Simulation summary

gas-phase dissociation nPrCOOH → CH3CH2CH2CO2 + H, parent molecule: butyric acid by r2SCAN-D4//ωB97X-D3(BJ) (remark: not checked against measurements) → bond dissociation energy at 0 K 4.26 eV
gas-phase bond fission of WO2S yielding WOS + O by ωB97M-V//ωB97X-D3(BJ) (remark: not checked against measurements; a ground state's spin is unsure; spin-contaminated) → bond dissociation energy at 0 K 6.24 eV